Computed values

r2SCAN+rVV10 run on a free-standing (001) film of 8 cation layers cut from monoclinic (P21/c) ZrO2, bare (remark: this method missed its lab check) finished: deviation of the cation interplanar spacing d_1,2 from its bulk value (planes indexed from the surface, averaged over the two film surfaces) = 1.7 %, deviation of the cation interplanar spacing d_2,3 from its bulk value (planes indexed from the surface, averaged over the two film surfaces) = 1.4 %, deviation of the cation interplanar spacing d_3,4 from its bulk value (planes indexed from the surface, averaged over the two film surfaces) = 1.0 %, deviation of the cation interplanar spacing d_4,5 from its bulk value (planes indexed from the surface, averaged over the two film surfaces) = 0.9 %
r2SCAN+rVV10 run on free-standing HfO₂ slab (parent phase: tetragonal P42/nmc, orientation: (100), cation layers: 8), indices for (a, b, c) = (3.6, 3.6, 5.2) Å, substitutional NH on O sites, 3 per 37 Å² on each side (remark: not checked against measurements; it may have no barrier to the lower form; only metastable) finished: deviation of the cation interplanar spacing d_1,2 from its bulk value (planes indexed from the surface, averaged over the two film surfaces) = -14.8 %, deviation of the cation interplanar spacing d_2,3 from its bulk value (planes indexed from the surface, averaged over the two film surfaces) = 5.1 %, deviation of the cation interplanar spacing d_3,4 from its bulk value (planes indexed from the surface, averaged over the two film surfaces) = 1.6 %, deviation of the cation interplanar spacing d_4,5 from its bulk value (planes indexed from the surface, averaged over the two film surfaces) = -2.0 %